With DFT-HSE06, we obtain for substitutional lead on the silicon site in Zn2SnSiP4 (space group I-4, No. 82) (1 of 5 replaced) (remark: doubtful: it includes the strain energy of another functional's geometry) a substitution energy E_sub of 1.5 eV.
With DFT-HSE06, we obtain for a neutral gallium-site vacancy (site 2 of 4) in Ga4Al2AsSb5 (space group P1, No. 1) (relative to the pure elements, supercell of 36 atoms) (remark: doubtful: it includes the strain energy of another functional's geometry) an energy of formation of 3.4 eV.